Calculated properties

At the BEEF-vdW level, a germanium-on-carbon substitution (site 5 of 6) in hafnium tantalum niobium carbide HfTa₂Nb₃C₆ (P3m1, No. 156) (1 in 24) (remark: doubtful: it includes the strain energy of another functional's geometry) shows a substitution energy of 3.63 eV.